Simulation summary

## WC in #187, WC-type structure, in tension along [0001], other stresses relaxed
r2SCAN results
remark: past the first instability in r2SCAN
shortest W-C distance (among the unstrained crystal's neighbours, at the highest stress): 2.42 Å
longest W-C distance (among the unstrained crystal's neighbours, at the highest stress): 2.42 Å